Simulation summary

- B2 ZnMn [Pm-3m]: PBEsol+DMFT maximum dynamically screened moment of a d shell in the paramagnetic state 3.277 μ_B, largest instantaneous d-shell moment m_inst 3.448 μ_B
- Nb3Au [Cmmm]: PBEsol+DMFT maximum dynamically screened moment of a d shell in the paramagnetic state 0.090 μ_B, largest instantaneous d-shell moment m_inst 1.749 μ_B, quasiparticle mass enhancement factor m*/m_b 1.102
- tetragonal NiMgZn5 [P4/mmm]: PBEsol+DMFT maximum dynamically screened moment of a d shell in the paramagnetic state 0.038 μ_B, largest instantaneous d-shell moment m_inst 0.851 μ_B, quasiparticle mass enhancement factor m*/m_b 1.063
- Mg2NbPb [C2/m]: PBEsol+DMFT maximum dynamically screened moment of a d shell in the paramagnetic state 0.596 μ_B, largest instantaneous d-shell moment m_inst 1.895 μ_B, quasiparticle mass enhancement factor m*/m_b 1.381
- cubic perovskite BaNbO3: PBEsol+DMFT maximum dynamically screened moment of a d shell in the paramagnetic state 0.179 μ_B, largest instantaneous d-shell moment m_inst 1.488 μ_B, quasiparticle mass enhancement factor m*/m_b 1.234
- trigonal NbTaS3Se [P3m1]: PBEsol+DMFT maximum dynamically screened moment of a d shell in the paramagnetic state 0.158 μ_B, largest instantaneous d-shell moment m_inst 1.695 μ_B, quasiparticle mass enhancement factor m*/m_b 1.069
- rhombohedral Ca2Rh3Zn [R-3m]: PBEsol+DMFT maximum dynamically screened moment of a d shell in the paramagnetic state 0.111 μ_B, largest instantaneous d-shell moment m_inst 1.086 μ_B, quasiparticle mass enhancement factor m*/m_b 1.208
- ZrV3P2 [I4mm]: PBEsol+DMFT maximum dynamically screened moment of a d shell in the paramagnetic state 0.620 μ_B, largest instantaneous d-shell moment m_inst 1.991 μ_B, quasiparticle mass enhancement factor m*/m_b 1.339